First-principles data

formula, system, theory, remark, ionization potential [eV]
HgZnI4, sheet, HSE06@PBE, -, 6.46
MoO3, "sheet, -1% biaxial strain in its plane", DFT (r2SCAN), -, 8.84
WMoS4, atomically thin sheet, DFT-PBE, -, 5.78
MoSTe, atomically thin sheet, SCAN, doubtful, 4.57
LaOBiS2, "atomically thin sheet, +1.6% biaxial strain in its plane", DFT-PBE, -, 5.39
Sb2SeTe2, "atomically thin sheet, +1.2% biaxial strain in its plane", DFT (LDA), doubtful, 5.22
calcium chloride (CaCl2), "atomically thin sheet, +3% uniaxial strain in its plane, at right angles to a shortest lattice vector, other dimensions held", DFT (LDA), -, 8.16
zirconium diselenide (ZrSe2), "atomically thin sheet, +1.2% uniaxial strain along a shortest lattice vector", PBE0@PBE, -, 6.29